compound  space group  method  result
Ti2Mn2CoS8  C2/m  DFT (r2SCAN)  average Bader volume of Co 10.6 Å^3; average Bader volume of Mn 9.6 Å^3; average Bader volume of Ti 8.7 Å^3; average Bader volume of S 22.7 Å^3
Rb2Pa(BO3)2  R-3m  DFT (r2SCAN)  average Bader volume of Rb 23.8 Å^3; average Bader volume of Pa 17.7 Å^3; average Bader volume of B 1.7 Å^3; average Bader volume of O 16.6 Å^3
Sn2Zn2Sr  I4/mmm  DFT (r2SCAN)  average Bader volume of Sr 20.6 Å^3; average Bader volume of Zn 20.7 Å^3; average Bader volume of Sn 29.6 Å^3
MnCrAs  P4/nmm  DFT (r2SCAN)  average Bader volume of Cr 12.2 Å^3; average Bader volume of Mn 13.2 Å^3; average Bader volume of As 23.0 Å^3
Ga3NiHf2  Cm  DFT (r2SCAN)  average Bader volume of Hf 15.0 Å^3; average Bader volume of Ni 15.4 Å^3; average Bader volume of Ga 17.1 Å^3
YBiB2O6  R-3  DFT (r2SCAN)  average Bader volume of Y 12.5 Å^3; average Bader volume of Bi 17.6 Å^3; average Bader volume of B 1.6 Å^3; average Bader volume of O 15.2 Å^3
MoVSe4  P-6m2  r2SCAN+rVV10  average Bader volume of V 9.8 Å^3; average Bader volume of Mo 13.9 Å^3; average Bader volume of Se 25.0 Å^3
LiCeCuP2  P3m1  DFT (r2SCAN)  average Bader volume of Li 3.2 Å^3; average Bader volume of Ce 19.1 Å^3; average Bader volume of Cu 15.3 Å^3; average Bader volume of P 26.5 Å^3
BiCu3  Pm-3m  DFT (r2SCAN)  average Bader volume of Cu 13.6 Å^3; average Bader volume of Bi 21.8 Å^3
BaBe2P2O8  P-3m1  DFT (r2SCAN)  average Bader volume of Ba 24.6 Å^3; average Bader volume of Be 1.3 Å^3; average Bader volume of P 2.7 Å^3; average Bader volume of O 15.6 Å^3
Ga3CuBa3  C2/m  DFT (r2SCAN)  average Bader volume of Ba 32.1 Å^3; average Bader volume of Cu 22.1 Å^3; average Bader volume of Ga 33.0 Å^3
Sn6IrSr2  Amm2  DFT (r2SCAN)  average Bader volume of Sr 20.4 Å^3; average Bader volume of Ir 27.7 Å^3; average Bader volume of Sn 31.9 Å^3
Nb3SeBr7  P3m1  r2SCAN+rVV10  average Bader volume of Nb 14.1 Å^3; average Bader volume of Se 27.6 Å^3; average Bader volume of Br 30.5 Å^3
MgPbBaTe3  P2_1/m  r2SCAN+rVV10  average Bader volume of Ba 29.7 Å^3; average Bader volume of Pb 28.0 Å^3; average Bader volume of Mg 7.3 Å^3; average Bader volume of Te 50.9 Å^3
Mn3Li2I8  R-3m  r2SCAN+U+rVV10  average Bader volume of Li 4.8 Å^3; average Bader volume of Mn 13.5 Å^3; average Bader volume of I 47.7 Å^3
KPbSnBr5  C2/c  r2SCAN+rVV10  average Bader volume of K 22.7 Å^3; average Bader volume of Pb 25.7 Å^3; average Bader volume of Sn 25.3 Å^3; average Bader volume of Br 40.5 Å^3
WTl3O7  Cmcm  DFT (r2SCAN)  average Bader volume of Tl 17.5 Å^3; average Bader volume of W 8.6 Å^3; average Bader volume of O 13.1 Å^3
C6H12O12·2H2O  P-1  r2SCAN+rVV10  average Bader volume of C 4.1 Å^3; average Bader volume of H 1.7 Å^3; average Bader volume of O 14.7 Å^3
TlScPo2  R-3m  r2SCAN+rVV10  average Bader volume of Sc 12.8 Å^3; average Bader volume of Tl 32.0 Å^3; average Bader volume of Po 44.1 Å^3
V2Mg2BaO8  I4_1/acd  DFT (r2SCAN)  average Bader volume of Ba 22.7 Å^3; average Bader volume of Mg 4.7 Å^3; average Bader volume of V 7.3 Å^3; average Bader volume of O 14.5 Å^3
YSc2ZrO  P4/mmm  DFT (r2SCAN)  average Bader volume of Y 19.0 Å^3; average Bader volume of Sc 15.4 Å^3; average Bader volume of Zr 37.5 Å^3; average Bader volume of O 13.0 Å^3
Pd4As3Se5  R3  DFT (r2SCAN)  average Bader volume of Pd 17.2 Å^3; average Bader volume of As 19.0 Å^3; average Bader volume of Se 21.8 Å^3
KSO2Br  Pmmn  r2SCAN+rVV10  average Bader volume of K 21.0 Å^3; average Bader volume of S 12.7 Å^3; average Bader volume of Br 36.0 Å^3; average Bader volume of O 19.1 Å^3
AgRbS4  P2_12_12_1  r2SCAN+rVV10  average Bader volume of Rb 27.1 Å^3; average Bader volume of Ag 21.1 Å^3; average Bader volume of S 25.7 Å^3
Cs2PdCl2F4  I4/mmm  DFT (r2SCAN)  average Bader volume of Cs 35.1 Å^3; average Bader volume of Pd 11.0 Å^3; average Bader volume of Cl 29.8 Å^3; average Bader volume of F 15.8 Å^3
Sc5Pd2Ga5  Immm  DFT (r2SCAN)  average Bader volume of Sc 12.3 Å^3; average Bader volume of Pd 23.5 Å^3; average Bader volume of Ga 22.3 Å^3
AgYF4  I4_1/amd  DFT (r2SCAN)  average Bader volume of Ag 18.4 Å^3; average Bader volume of Y 12.1 Å^3; average Bader volume of F 13.5 Å^3
CuMnS4  P21/c  DFT (r2SCAN)  average Bader volume of Cu 11.4 Å^3; average Bader volume of Mn 11.0 Å^3; average Bader volume of S 20.1 Å^3
h-lutetium manganite  P6_3cm  r2SCAN+U  average Bader volume of Lu 11.4 Å^3; average Bader volume of Mn 9.1 Å^3; average Bader volume of O 13.1 Å^3
CoFeN2  R3m  DFT (r2SCAN)  average Bader volume of Co 9.3 Å^3; average Bader volume of Fe 9.1 Å^3; average Bader volume of N 11.2 Å^3
SnCe2H2  I4/mmm  DFT (r2SCAN)  average Bader volume of Ce 22.0 Å^3; average Bader volume of Sn 37.5 Å^3; average Bader volume of H 8.0 Å^3
Bi2InCa  P4/mmm  r2SCAN+rVV10  average Bader volume of Ca 15.1 Å^3; average Bader volume of In 28.3 Å^3; average Bader volume of Bi 36.0 Å^3